DFT-PBE run on (110) ordered W0.5Mo0.5GeSi surface (P4mm), 7.0-Å-thick slab finished: density of states within about 0.2 eV of the Fermi energy = 0.732 states/eV per atom
PET-MAD-S 1.6 (machine-learned potential) run on (010) Hf2Ta3C5 surface (Immm), 4.5-Å-thick slab finished: specific surface energy = 1.9 J/m^2
DFT (r2SCAN) run on CuNi3, (111) film, about 8 Å thick finished: density of states within about 0.2 eV of the Fermi energy = 1.019 states/eV per atom, spin polarization near the Fermi level = -75.11 %, largest local spin magnetic moment μ_spin = 0.707 μB
DFT-PBE run on (010) TiIrSi2 surface (P21/m), 8.0-Å-thick slab finished: density of states within about 0.2 eV of the Fermi energy = 0.648 states/eV per atom
DFT (LDA) run on (110) PtAl surface (P4/mmm), 13.5-Å-thick slab finished: density of states within about 0.2 eV of the Fermi energy = 0.322 states/eV per atom
DFT (LDA) run on ordered NbW0.5Mo1.5S3Se3 (P-62m) (remark: doubtful: it includes the strain energy of another functional's geometry) finished: alloy formation enthalpy from the P-6m2 parent compounds WMoS2Se2 and NbMoS2Se2 = -5.148 meV atom⁻¹
hybrid DFT (HSE06) run on (11-20) Al3P2As surface (P3m1), 7.8-Å-thick slab finished: computed band gap = 2.0 eV
DFT (r2SCAN) run on NbMoB4 (P6/mmm), Ta-on-Nb substitution (Ta(Nb)), 1 out of 4 finished: density of states within about 0.4 eV of the Fermi energy = 0.357 states/eV per atom
HSE06@PBE run on BN (P3m1), at a (0001) biaxial strain of +1% finished: computed max. energy gap near E_F = 5.575 eV, computed E_gap (HOMO-LUMO) = 5.575 eV; vs expt.: unstrained BN (hexagonal, P63/mmc): band gap = 5.96 eV (indirect)
DFT-PBE run on Cs3AlO3 (P21/c), P-on-O substitution (P(O)) (site 2 of 3), 1 out of 12 (remark: doubtful: it includes the strain energy of another functional's geometry) finished: substitution energy = 4.6 eV
DFT-PBEsol run on (11-20) InF3 surface (R-3c), 13.5-Å-thick slab finished: electron affinity = 6.7 eV
WC run on (111) L12 Fe3Pt surface (Pm-3m), 6.4-Å-thick slab (remark: doubtful: it includes the strain energy of another functional's geometry) finished: specific surface energy = 2.2 J/m^2